Simulation summary

When Bi on Sc's site in cubic Sc2O3 [Ia-3] (on the 8a site with 6 O neighbours at a mean 2.12 Å) is calculated with r²SCAN with HSE06 band edges (remark: a further charge may be stable), the highest stable charge is 2 e and the lowest stable charge is -2 e.